| Formula | Case | Theory | Remark | E_opt(+2 → +1) above E_V of 4H-SiC [eV] | Lattice relaxation energy following the vertical +2 → +1 transition [eV] | Total mass-weighted displacement, +2/+1 [amu^½ Å] |
|---|---|---|---|---|---|---|
| Si on C's site near the interface of SiO2 on 4H-SiC(1-100) | 0.2 Å into the amorphous SiO2 from interface 2, at a site bonded to 1 O + 3 Si | HSE06 hybrid DFT | one site in one model; its depth differs with its charge; this method missed its lab check; includes rebonding | 1.46 | 1.35 | 6.1 |